Simulation summary

Formula & Symmetry & Method & States at the Fermi level per eV per atom of its element (La 5d) & States at the Fermi level per eV per atom of its element (La 4f) & States at the Fermi level per eV per atom of its element (Pt 5d) & States at the Fermi level per eV per atom of its element (Ge 4s) & States at the Fermi level per eV per atom of its element (Ge 4p) \\
\hline
LaPt3Ge2 & C2/m & r2SCAN & 0.57 & 0.088 & 0.41 & 0.036 & 0.42 \\